zinc-blende GaAs (F-43m), As on Ga's site next to Mg on Ga's site, charge -1 / r2SCAN (remark: such values missed their lab check, which had only other elements; one k-point can split like atoms by about 0.3 eV) / initial-state Ga 2p binding-energy shift from the perfect crystal (mean over 2 atoms 3.5 Å from the defect's centre) -0.35 eV / initial-state Ga 2p binding-energy shift from the perfect crystal (mean over 2 atoms 5.2 Å from the defect's centre) -0.13 eV / initial-state Ga 2p binding-energy shift from the perfect crystal (mean over 2 atoms 5.4 Å from the defect's centre) -0.28 eV / initial-state Ga 2p binding-energy shift from the perfect crystal (one atom 5.9 Å from the defect's centre) -0.13 eV